DFT results

NaInF4 (space group R-3m) was studied in GGA-PBE, where its mean electron mass equals 0.56 electron masses.
Within SCAN, SnSiO4 (space group F-43m) is found to have a mean electron mass of 0.50 electron masses.